Formula & Space group & Theory & Result \\
\hline
monoclinic RhMgBi2O6 & P21/c, monoclinic & DFT (r2SCAN) & quadrupole coupling size (Mg) 3.18 MHz; highest NQR line (Mg) 0.854 MHz; field gradient Vzz (Rh) -3.44 ×10²¹ V/m²; field gradient's asymmetry (Rh) 0.82 \\
Rb3KAu6S5 & P31m & r2SCAN+rVV10 & quadrupole coupling size (K) 2.06 MHz; highest NQR line (K) 1.03 MHz \\
orthorhombic PtMnGe & Pnma, orthorhombic & DFT (r2SCAN) & quadrupole coupling size (Ge) 28.1 MHz; highest NQR line (Ge) 4.36 MHz \\
triclinic MgNi2Fe3SbP6O24 & P1, triclinic & r2SCAN+U & quadrupole coupling size (Sb) 54.4 MHz; highest NQR line (Sb) 15.9 MHz \\
monoclinic BiFr4Br & C2/c, monoclinic & r2SCAN+rVV10 & quadrupole coupling size (Br) 47.1 MHz; highest NQR line (Br) 23.6 MHz \\
trigonal Ti2CaBa3O8 & P-3m1, trigonal & DFT (r2SCAN) & quadrupole coupling size (Ti) 23.5 MHz; highest NQR line (Ti) 5.03 MHz \\
orthorhombic AlCuHf & Imma, orthorhombic & DFT (r2SCAN) & quadrupole coupling size (Cu) 13.5 MHz; highest NQR line (Cu) 7.46 MHz; field gradient Vzz (Al) 1.13 ×10²¹ V/m²; field gradient's asymmetry (Al) 0.01; quadrupole coupling size (Al) 3.99 MHz; highest NQR line (Al) 1.20 MHz \\
CsBi4F13 & I-4 & DFT (r2SCAN) & quadrupole coupling size (Bi) 355 MHz; highest NQR line (Bi) 58.7 MHz \\
HfCrSi & P4/nmm & DFT (r2SCAN) & quadrupole coupling size (Cr) 2.98 MHz; highest NQR line (Cr) 1.49 MHz; field gradient Vzz (Si) 0.26 ×10²¹ V/m²; field gradient's asymmetry (Si) 0.00 \\
LaZn11Ga & C2/m & DFT (r2SCAN) & quadrupole coupling size (Ga) 13.6 MHz; highest NQR line (Ga) 7.03 MHz \\
monoclinic NbAcRa2O6 & C2/m, monoclinic & DFT (r2SCAN) & quadrupole coupling size (Nb) 4.60 MHz; highest NQR line (Nb) 0.722 MHz \\
Sc2MoInC & P4/mmm & DFT (r2SCAN) & quadrupole coupling size (Mo) 17.1 MHz; highest NQR line (Mo) 5.12 MHz; field gradient Vzz (In) -3.75 ×10²¹ V/m²; field gradient's asymmetry (In) 0.00; quadrupole coupling size (In) 70.1 MHz; highest NQR line (In) 11.7 MHz \\